## layered hexagonal (held flat) Al0.67Sc0.33N with Ga on 16.7% of the cation sites, clamped to the wurtzite phase's (0001) plane at 0% biaxial strain, one quasi-random Al24Sc16Ga8N48 cell
r2SCAN+rVV10 results
mean Bader net atomic charge on aluminum: 2.51 e
mean Bader net atomic charge on scandium: 1.86 e
mean Bader net atomic charge on gallium: 1.69 e
mean Bader net atomic charge on nitrogen: -2.16 e